formula  space group  system  measured  functional  remark  calculated band gap [eV]
Cs2AuInBr6  Fm-3m  -  -  PBE+D3(BJ)  -  0.00
GaAlNP  Pmm2  (010)-plane biaxial strain: +1%  -  PBE  -  0.00
BaAl2HfO6  I-42m  -  -  PBEsol  -  3.40
MgZrO3  P4mm  -  -  GLLB-SC  -  5.91
ScLuAl2O6  P2_1/c  -  -  HSE06  -  4.78
CdSnSiGeO7  P1  uniaxial strain ∥ [010]: +2.4%, transverse dimensions constant  -  r2SCAN  -  2.82
ZrHf3Si4  Pmm2  at 12 GPa  -  PBEsol  -  0.00
Mg3ZnO4  Pmmm  -1% uniaxial strain along [100]  -  PBEsol  -  2.96
Pb2ZrTiO6  P4mm  -  -  GW (G₀W₀@PBE)  -  2.96
Li3Bi  P6_3/mmc  under uniaxial strain of +1.6% in the [11-20] direction  unstrained Li3Bi (Fm-3m): band gap 0.7 eV (thermal gap)  HSE06@PBE  -  0.82
Al3P2As  P3m1  under uniaxial strain of +1% in the [0001] direction  -  GW (G₀W₀@PBE)  -  1.90
Ba2TiNbO6  P4/mmm  uniaxial strain ∥ [100]: +2%, transverse dimensions constant  -  PBE  -  0.00
Ga3AlAs4  Cm  -0.5% biaxial strain in the (001) plane  Ga0.75Al0.25As (alloy, F-43m): band gap 1.81 eV (film, 300 K, direct, reflectivity)  GLLB-SC  -  1.41
PtCu2Al3  P4/mmm  -  -  r2SCAN  -  0.00
KNbS3  R3m  -  -  r2SCAN  doubtful  0.69
wurtzite AlP  P63mc  +1% uniaxial strain along [1-100]  unstrained AlP (sphalerite, F-43m): band gap 2.5 eV (298 K)  GW (G₀W₀@PBE)  -  2.65
In4BP5  Cm  +2% biaxial strain in the (001) plane  -  LAK  -  0.82
ScAl2BiO6  R3  -  -  PBEsol0  -  4.72
Sn2GeSiO8  C2  under uniaxial strain of +3% in the [100] direction  -  HSE06@PBE  -  4.46
WMoO6  Cmm2  -  -  HSE06@PBE  -  2.74
alpha-LiH2N  I-4  -1.5% biaxial strain in the (110) plane  -  PBEsol  -  3.34
HfPtSi  Pnma  -  -  optB88-vdW  -  0.00
HgZnS2  P4/mmm  -  -  PBE  -  0.00
fluorite ZrO2  -  -  band gap 5.8 eV (cubic fluorite, indirect)  GW (G₀W₀@PBE)  -  4.72
Sr2ZrSnO6  Fm-3m  -  -  PBE0@PBE  -  6.64
YScInN3  Cmmm  -  -  PBEsol  -  0.49
Ta5Pt3Si8  Pm  -  -  LAK  -  0.00
In4GaAsSb4  R-3m  at 0.5 GPa  -  r2SCAN  -  0.00
GeBi2Sb2S7  P-3m1  -  -  rev-vdW-DF2  -  0.39
TaNbNi2Al4  Cm  at 2.5 GPa  -  RPBE  -  0.00
4H-SiC  P63mc  -1.5% biaxial strain in the (0001) plane  unstrained SiC (4H, P63mc): band gap 3.2 eV (indirect)  GW (G₀W₀@PBEsol)  -  2.96
beta-Li3N  P63/mmc  +0.75% biaxial strain in the (10-10) plane  unstrained Li3N (P6/mmm): band gap 2.2 eV (300 K)  HSE06@PBE  -  2.29